## Ga4AuPt3Y2 in P-4m2
DFT-r2SCAN results
Im ε_inter at ħω = 0.5 eV: 95
Im ε_inter at ħω = 0.75 eV: 56
Im ε_inter at ħω = 1 eV: 38
Im ε_inter at ħω = 1.25 eV: 26
Im ε_inter at ħω = 1.5 eV: 20
Im ε_inter at ħω = 2 eV: 11

## Al2Ni3Mg in P4/mmm
DFT-r2SCAN results
formation energy from the elements: -0.5 eV atom⁻¹

## PaNaCl5 in C2/c
r²SCAN+rVV10 results
E_hull: 72 meV per atom
cohesive energy (E_coh): 4.26 eV atom⁻¹
density ρ: 3.32 g/cm3
ΔEf with SOC: -2.180 eV atom⁻¹

## NiPtC6N6 in Fm-3m
DFT-r2SCAN results
splitting between the top valence band and the next same-spin band: 0.00 eV